orthorhombic AlNi2Hf2 (space group Cmmm) | r2SCAN meta-GGA | nearest-neighbour Ni–Al distance: 2.45 Å | nearest-neighbour Hf–Ni distance: 2.62 Å
tetragonal In2Rh4MgY (space group P4/mmm) | r2SCAN meta-GGA | nearest-neighbour Mg–Rh distance: 2.75 Å | nearest-neighbour Rh–In distance: 2.75 Å | nearest-neighbour Y–Rh distance: 2.84 Å
monoclinic Cu2NaCs2Cl6 (space group C2/m) | r²SCAN+rVV10 | nearest-neighbour Cu–Cl distance: 2.18 Å | nearest-neighbour Na–Cl distance: 2.71 Å | nearest-neighbour Cs–Cl distance: 3.50 Å
BaCN2 (space group Pnma) | r2SCAN meta-GGA | nearest-neighbour C–N distance: 1.23 Å | nearest-neighbour Ba–N distance: 2.79 Å
trigonal NpMgTlBr6 (space group P-31c) | r²SCAN+U | nearest-neighbour Mg–Br distance: 2.70 Å | nearest-neighbour Np–Br distance: 2.91 Å | nearest-neighbour Tl–Br distance: 3.33 Å
monoclinic Cr2K4O7 (space group C2) | r²SCAN+U | nearest-neighbour Cr–O distance: 1.66 Å | nearest-neighbour K–O distance: 2.54 Å
orthorhombic Ga3ZnSr2 (space group Fmmm) | r2SCAN meta-GGA | shortest Ga–Ga bond length: 2.49 Å | nearest-neighbour Zn–Ga distance: 2.51 Å | nearest-neighbour Sr–Zn distance: 3.42 Å
TlGdMo2O8 (space group P-3m1) | r2SCAN meta-GGA | nearest-neighbour Mo–O distance: 1.72 Å | nearest-neighbour Gd–O distance: 2.28 Å | nearest-neighbour Tl–O distance: 2.97 Å
trigonal SnGaEuH (space group P3m1) | r2SCAN meta-GGA | nearest-neighbour Ga–H distance: 1.73 Å | nearest-neighbour Eu–H distance: 2.56 Å | nearest-neighbour Ga–Sn distance: 2.65 Å
triclinic C16H14N2O2S (space group P-1) | r²SCAN+rVV10 | nearest-neighbour C–H distance: 1.08 Å | nearest-neighbour C–O distance: 1.23 Å | nearest-neighbour C–N distance: 1.33 Å | shortest C–C bond length: 1.36 Å | nearest-neighbour C–S distance: 1.75 Å
tetragonal Mn4VTi5 (space group P4/mmm) | r2SCAN meta-GGA | nearest-neighbour Ti–Mn distance: 2.65 Å | nearest-neighbour Ti–V distance: 2.72 Å
orthorhombic Tl3LiTe2 (space group Ibam) | r²SCAN+rVV10 | nearest-neighbour Li–Te distance: 2.87 Å | nearest-neighbour Tl–Te distance: 3.17 Å
Cu3CdFe4O12 (space group Im-3) | r²SCAN+U | nearest-neighbour Cu–O distance: 1.85 Å | nearest-neighbour Fe–O distance: 1.98 Å | nearest-neighbour Cd–O distance: 2.62 Å
Hf4ZnGaN2 (space group P-6m2) | r2SCAN meta-GGA | nearest-neighbour Hf–N distance: 2.23 Å | nearest-neighbour Hf–Ga distance: 2.87 Å | nearest-neighbour Hf–Zn distance: 2.88 Å
tetragonal TaNiO4 (space group I41md) | r²SCAN+U | nearest-neighbour Ni–O distance: 1.92 Å | nearest-neighbour Ta–O distance: 1.94 Å
triclinic C21H18Si (space group P-1) | r²SCAN+rVV10 | nearest-neighbour C–H distance: 1.06 Å | shortest C–C bond length: 1.21 Å | nearest-neighbour Si–C distance: 1.87 Å